LDA gives a (10-11) slab of scandium(III) telluride (Sc$_{2}$Te$_{3}$) in R-3c (8.9 Å thick film) an E$_{vac}$ − E$_{CBM}$ of 4.62 eV.
HSE06 predicts that a neutral Al vacancy in NiAl in I41/amd (36-atom cell, Ni-rich) (remark: doubtful: it includes the strain energy of another functional's geometry) has an E$_{form}$ of 1.27 eV.